DFT results

crystal	space group	functional	calculated bandgap energy [eV]	observed
KTlPb2S3	P21/m	HSE06	1.46	-
GdO(OH) (gadolinium oxyhydroxide)	R-3m	r2SCAN+rVV10	4.39	-
KAg2SbS4	I222	r2SCAN+rVV10	0.55	-
RuIrF6	R-3	r²SCAN	0.68	-
CsScHfO4	P21/m	HSE06	5.43	-
BaPb2Cl6	P-6	HSE06	4.66	-
BaCuSF (barium copper sulfur fluoride)	P4/nmm	r²SCAN	1.86	band gap = 3.2 eV (298 K, bulk sample, undoped)
RbNaAl2H4	P21/m	HSE06	1.43	-
FeO2	Pbca	r²SCAN	0.00	-
defect chalcopyrite zinc thiogallate	I-4	PBE	2.24	-
ArCuF	P4/nmm	r2SCAN+D4	0.00	-
RbSbAsF7	P1	r2SCAN+D3	4.96	-
Li2Mg5Ni3O10	P-1	r²SCAN	1.03	-
BAsO3	R3	r2SCAN+rVV10	4.47	-
Tl2Cu3Pd3O8	C2/c	HSE06+D3	1.65	-
Al2TeO6	R3	HSE06	4.81	-
chalcopyrite BeCN2	I-42d	HSE06	5.18	-
CsRbZrF6	P63mc	r²SCAN	7.78	-
ZrNH	R-3m	r²SCAN	1.40	-
CeHfGeH	P4/nmm	PBE	0.00	-
Mn2Co3Sb2	R3m	r²SCAN	0.00	-
PON (phosphorus oxynitride)	I-4m2	HSE06	6.73	-
KMgSb	P4/nmm	HSE06	1.90	-
K2B12H12 (potassium dodecahydro-closo-dodecaborate)	Fm-3	GW (G₀W₀@r2SCAN)	8.23	-